| compound | space group | method | result |
|---|---|---|---|
| Ca$_{15}$Ge$_8$SiO$_{32}$ | P1 | r2SCAN meta-GGA | energy relative to competing phases 34 meV/atom |
| CeSi | I4$_1$/amd | r2SCAN meta-GGA | energy relative to competing phases 25 meV/atom; density of states at the Fermi level 0.51 per eV per atom |
| Cu7Zr16N16Se12 | Pm | r2SCAN meta-GGA | energy relative to competing phases 36 meV/atom; density of states at the Fermi level 0.08 per eV per atom |
| Ir$_8$O | R$\bar{3}$m | r2SCAN meta-GGA | energy relative to competing phases 284 meV/atom; density of states at the Fermi level 0.80 per eV per atom |
| Al$_2$In$_2$CuF$_{15}$ | P$\bar{1}$ | r2SCAN+rVV10 | energy relative to competing phases 13 meV/atom |
| Al$_5$Cu$_2$Mn$_9$ | P4mm | r2SCAN meta-GGA | energy relative to competing phases 38 meV/atom; density of states at the Fermi level 0.47 per eV per atom |
| Pd$_{25}$Cu$_6$TlS$_{14}$ | Cm | r2SCAN meta-GGA | energy relative to competing phases 34 meV/atom; density of states at the Fermi level 0.34 per eV per atom |
| Sn$_2$Ga$_8$Co$_9$ | P4/mmm | r2SCAN meta-GGA | energy relative to competing phases 45 meV/atom; density of states at the Fermi level 0.30 per eV per atom |
| SnBeMg$_{11}$Si$_{11}$As$_{24}$ | P1 | r2SCANh | energy relative to competing phases 13 meV/atom |
| LiAc2AgO4 | P4/mmm | r2SCAN meta-GGA | energy relative to competing phases 91 meV/atom |
| TaSrF$_7$ | P2$_1$/m | r2SCAN meta-GGA | energy relative to competing phases -102 meV/atom |
| Ca2MgCdS4 | P2/m | r2SCAN+rVV10 | energy relative to competing phases 41 meV/atom |